Calculated properties

Calculations on GaMe3 adsorbed on amorphous Al2O3 with 7.2 OH per nm² (molecular adsorbate, areal density 0.90 nm⁻²) with r2SCAN+rVV10 (remark: one small patch, and a learned potential made the glass; the surface is metastable, as it has a lower form; a bond of the surface opens) yield a slab deformation energy of 0.17 eV, an adsorbate preparation energy of 0.24 eV, an interaction energy of the deformed adsorbate and surface of -1.76 eV and a change in nonlocal dispersion energy on adsorption of -0.33 eV.
Calculations on the gas-phase dissociative ionization e⁻ + GaEt2Cl → GaEtCl + C2H5⁺ + 2 e⁻ with PBE0-D3(BJ)//ωB97X-D3(BJ) (remark: not checked against measurements) yield a thermochemical threshold at 0 K of 10.98 eV.
Calculations on the reaction CHCHCCHC* → CCHCCHC* + H* on Ni(111) with optB88-vdW//rev-vdW-DF2 (remark: not checked against measurements) yield a reaction energy at infinite separation of the adsorbed species of 0.17 eV.
Calculations on the Σ11 (7 7 10)/(1 1 14)[1-10] asymmetric tilt grain boundary in bcc Ta with RPBE (remark: not checked against measurements; a lower structure may exist; may depend on the cell's size) yield a W_sep (work of separation) of 3.82 J m⁻².